Simulation summary

(100)-oriented Ir₃RhAl₄ surface [I4/mmm], film 10.6 angstroms in thickness; optB88-vdW; work function: 5.30 eV
Hf₂MoPtSi₂ [Pmn2₁], point defect Zr_Hf (9-fold site), 1 in every 8 substituted; r²SCAN; density of states within about 0.4 eV of the Fermi level: 0.508 states/eV per atom